Calculated properties

α-cristobalite SiO2(101) with 4.9 single silanols per nm², band of the bend of OH bonded to Si (mixed with the Si-O stretch of OH bonded to Si; motion of the slab's own bonds; the lower in wavenumber of 2 such; 2 modes per cell) at the reacting site after the step O-SiMe3* + AlCl3 → O-AlCl2* + SiMe3Cl (earlier: SiMe3(NMe2) binds at O-H and loses NMe2 as HNMe2), 1.6 nm² cell by GGA-PBEsol (remark: not checked against measurements; the product may have lower forms) -> per-cell infrared absorption intensity for light polarized normal to the surface 0.3 km/mol